Task: estimate the PET-MAD-S 1.6 (machine-learned potential) result for Cs2PbF2Cl2 in I4/mmm.
Answer: B_0 25 GPa

Task: estimate the DFT-PBEsol result for SrPt2ZnGe in I-4m2.
Answer: B_0 106 GPa

Q: What does EAM (force field) give for Pd8NiPt3 in P1?
A: The B_0 is 208 GPa.

Q: What does rVV10 give for As4S3O in P1?
A: The B_0 is 25 GPa.

Task: estimate the EAM (force field) result for Ti4Co5Cu in P4/mmm (remark: doubtful: it relaxed to a cell whose proportions differ from the given one's by over 8%).
Answer: B_0 133 GPa

Q: What does EAM (force field) give for ZrW2 in P6_3/mmc?
A: The B_0 is 219 GPa.

Q: What does PET-MAD-S 1.6 (machine-learned potential) give for Al4B4P2Sb5As in P1?
A: The B_0 is 73 GPa.

Task: estimate the DFT-PBEsol result for MgCd6SeTe6 in R3m.
Answer: B_0 41 GPa

Q: What does DFT-PBEsol give for Au2HgSiSTeSe2 in Cm?
A: The B_0 is 37 GPa.

Task: estimate the PET-OMat-S (machine-learned potential) result for MoPtPdNi in P4mm.
Answer: B_0 209 GPa

Q: What does DFT-PBEsol give for Pd8Si2S in C2/m?
A: The B_0 is 179 GPa.

Task: estimate the PET-OMat-S (machine-learned potential) result for CoPt4Pd in P4/mmm.
Answer: B_0 204 GPa